| compound | symmetry | system | functional | remark | result |
|---|---|---|---|---|---|
| CoCuAl5 | R3m | (11-20)-oriented surface, 7.0 Å film | r2SCAN meta-GGA | - | calculated energy band gap 0.00 eV |
| W2Mo4RuIr | Pmmm | - | PET-OMat-S (machine-learned potential) | - | bulk modulus B 269 GPa |
| Na4Se3S | P3m1 | - | DFT (PBEsol) | doubtful | static dielectric constant 9.4 |
| Hf4FeCu3 | Pmmm | Pd substituting for Cu (next to 4 Cu, 2 Fe and 8 Hf), 1 in 12 | HSE06 hybrid DFT | doubtful: the cells may differ in a second way, such as a distortion that only some of them made, so their differences needn't come from the stated change | DOS within ~0.4 eV of E_F 0.544 states/eV per atom |
| Ti6Ni2N | C2/m | (110) surface, 11.4 Å film | HISS | - | calculated energy band gap 0.00 eV |
| MgHgSe2 | Pmn21 | - | r2SCAN meta-GGA | - | polycrystalline shear modulus in the Voigt-Reuss-Hill approximation 15.61 GPa; E_VRH 42.36 GPa; Poisson's ratio (Voigt–Reuss–Hill average) 0.357; polycrystalline P-wave velocity 3.508 km/s; polycrystalline transverse sound velocity 1.653 km/s; Debye characteristic temperature from elastic data 182.8 K |
| Au7Ag5 | C2/m | - | EAM (force field) | without LO-TO splitting | highest phonon wavenumber at q = 0 (without LO–TO splitting) 166 cm⁻¹ |
| Hf2ZrAl | P4/mmm | neutral aluminum antisite on the zirconium site, 32-atom cell, from the pure elements | r2SCAN meta-GGA | - | E_form -0.26 eV |
| CoPdSb2 | P-3m1 | (10-10)-oriented surface, 17.1 Å film | HSE06 hybrid DFT | doubtful: it includes the strain energy of another functional's geometry | E_surf 0.94 J/m^2 |
| GaAlNAs | Cm | tin at the gallium position (next to 3 N), 1 in 9 | r2SCAN meta-GGA | - | substitutional energy 1.46 eV |
| Cs4Au2AsBi | Amm2 | tin at the bismuth position, 1 in 4 | HSE06 hybrid DFT | - | unit-cell edge length a 7.215 Å; unit-cell parameter b 11.53 Å; lattice constant c 7.984 Å; mean distance between the dopant and its 2 nearest neighbours 2.683 Å; relative change in mean atomic volume -0.073 % |
| ZnNbF6 | P312 | neutral fluorine vacancy, 24-atom cell, from the pure elements | DFT (PBEsol) | - | E_form 4.12 eV |
| Ti2In5 | P4/mbm | - | r2SCAN meta-GGA | - | DOS within ~0.4 eV of E_F 0.624 states/eV per atom |
| ScTi2N2 | Immm | (010)-oriented surface, 8.2 Å film | HSE06 hybrid DFT | - | vacuum work function 2.93 eV |
| TaSnSSe3 | Pm | 2D sheet, 1 layer | r²SCAN+D3(BJ) | - | enthalpy of formation -0.62 eV atom⁻¹ |
| Hf3Fe2Ni | P4/mmm | neutral nickel antisite on the iron site, 24-atom cell | r2SCAN meta-GGA | - | mean radial displacement of the defect's first coordination shell (positive outward) 0.004 Å; maximum atomic displacement in the host lattice 0.117 Å |
| Rh8Sn | I4/mmm | (100)-oriented surface, 8.1 Å film | optPBE-vdW | - | DOS within ~0.2 eV of E_F 1.794 states/eV per atom |
| CoNi3 | P4/mmm | - | DFT (PBEsol) | - | mean atomic volume 10.4 A^3/atom |
| Y5InAl2 | Fmmm | neutral In vacancy, 32-atom cell | DFT (PBEsol) | - | DOS within ~0.4 eV of E_F 1.211 states/eV per atom |
| Ti4CP2N | P-3m1 | (11-20) surface, 6.3 Å film | r2SCAN meta-GGA | - | mean nearest-neighbour (NN) spacing 2.138 Å; geometric slab thickness excluding atomic radii 5.341 Å; smallest interatomic separation 2.010 Å |
| Ba2Sr3In5Sn | P-6m2 | neutral tin antisite on the indium site (10-fold site), 33-atom cell | N12 | - | DOS within ~0.4 eV of E_F 0.488 states/eV per atom |
| Yb3Co | Pnma | (100) surface, 7.1 Å film | HSE06 hybrid DFT | - | vacuum work function 2.51 eV |
| Fe5Co | P4/mmm | - | r2SCAN meta-GGA | - | DOS within ~0.4 eV of E_F 0.510 states/eV per atom; degree of spin polarisation around E_F -37.06 %; max. atomic spin moment m_s 2.764 μB |
| Ga3Al3N5P | Cm | neutral Al vacancy (next to 4 N), 36-atom cell | DFT (PBEsol) | - | DOS within ~0.4 eV of E_F 0.161 states/eV per atom |
| Ga2AlN3 | P31m | Sn substituting for Ga (site 1 of 2), 1 in 12 | PBEsol+D3(BJ) | doubtful: it includes the strain energy of another functional's geometry | substitutional energy 2.83 eV |
| VPd6Cu5 | Cmmm | (010)-oriented surface, 5.8 Å film | optPBE-vdW | - | vacuum work function 4.88 eV |
| Hf2MoSi2 | P4/mbm | (100)-oriented surface, 13.2 Å film | r2SCAN meta-GGA | - | vacuum work function 4.12 eV |
| LiCu2TaSe4 | P-42m | As substituting for Se, 1 in 16 | r2SCAN meta-GGA | - | net μ_spin per cell 0.999 μB; max. atomic spin moment m_s 0.209 μB |
| As9Se2S4 | P-1 | - | DFT-LDA | - | calculated energy band gap 0.00 eV |
| Sc4CSe3 | Cmmm | neutral carbon vacancy, 32-atom cell | r2SCAN meta-GGA | - | mean radial displacement of the defect's first coordination shell (positive outward) 0.301 Å; maximum atomic displacement in the host lattice 0.402 Å |
| Al6PAs5 | C2 | - | HSE06 hybrid DFT | - | calculated smallest valence-to-conduction band gap at the same k-point 2.095 eV; direction-averaged hole mass m_h (harmonic mean) 0.270 m₀ |
| MgHfAl2 | P4/mmm | Cu substituting for Mg, 1 in 8 | HSE06 hybrid DFT | - | substitutional energy -0.41 eV |